Calculated properties

When the intrinsic stacking fault on (111) in Si in Fd-3m (under 3% tensile strain along the plane's normal, counting the work against that constant stress) is calculated with DFT-r2SCAN, the dilatation normal to the fault plane is 0.029 Å. We ran ωB97X-D3(BJ) on gaseous SnMe2(vinyl) (name: dimethyl(vinyl)tin) and found that its zero-point energy is 3.095 eV. We ran BEEF-vdW + harmonic transition-state theory on rescaled rev-vdW-DF2 geometries and vibrations on inward diffusion of H at the Rh(110) surface (1.6 H atoms/nm², from its most stable site up to 2.15 Å deep to that 2.15 to 4.3 Å deep, no tunneling) and found that its log₁₀(k/s⁻¹) at 200 °C is 8.0, its log₁₀(k/s⁻¹) at 300 °C is 8.8 and its log₁₀(k/s⁻¹) at 400 °C is 9.4. When the aqueous cleavage of the Ge-Si bond of GeH-Si at a corner of a ten-atom cage cut from silicon and capped with H, as on a (111) face, with Si elsewhere (a cluster model of SiGe) by water (model with 3 extra explicit waters, reacting directly in pure water without forming an adduct) is calculated with r2SCAN-D4/SMD//B3LYP-D4 (remark: this method missed its lab check; in ωB97M-V/SMD it lies below a neighboring minimum, so is no barrier from that side), the TS2 free energy referenced to the free reactants (H-transfer step, T = 25 °C) is 165.6 kJ mol⁻¹.